Within r2SCAN, YAu2Sb [I4/mmm] is found to have a states at the Fermi level per eV per atom of its element (Y 4d) of 0.47, a states at the Fermi level per eV per atom of its element (Au 5d) of 0.063, a states at the Fermi level per eV per atom of its element (Sb 5s) of 0.049 and a states at the Fermi level per eV per atom of its element (Sb 5p) of 0.30.